First-principles data

1. sapphire (Al₂O₃), gold interstitial defect (Auᵢ), net spin 0 μB at charge +5 and 1 μB at charge +4: DD-r2SCAN (remark: the same atoms are lower as another defect; one charge is never the lowest (negative U); an unsure charge correction; such barriers missed their lab check, and real ones can be far lower) classical hole-capture energy barrier from the crossing of the configuration-coordinate curves, initial charge +4 0.05 eV, Marcus activation energy for hole capture by the defect in charge state +4 0.05 eV
2. gaseous NI, name: nitrogen monoiodide: binary-encounter-Bethe (BEB) theory on Hartree-Fock orbitals with an ωB97M-V threshold (remark: not checked against measurements; its ionization threshold is unsure) maximum total ionisation cross section by electron impact 6.44 Å², electron energy at the peak of the ionisation cross section 63 eV